Simulation summary

compound & case & method & remark & Si 2p3/2 core ionization energy (relative to the vacuum level of the surface with no adsorbate, calibrated using one experimental peak) [eV] & Si 2p3/2 CLS relative to the substrate component [eV] \\
\hline
dehydrated amorphous SiO$_2$ with strained, exposed Si sites and 1.4 free OH/nm² & Si atom (in Cl5Si2; bonded to 2 Cl and Si, and to O of the surface) of reacted Si2Cl6 (split into Cl5Si2 (on O) and Cl (on Si)), adsorbate coverage of 0.69 per nm² & PBEsol ΔSCF on r2SCAN+rVV10 geometries & its lab check passed, but had no case like this; one small patch, and a learned potential made the glass; the surface is metastable, as it has a lower form; other products may be lower & 108.39 & -0.18 \\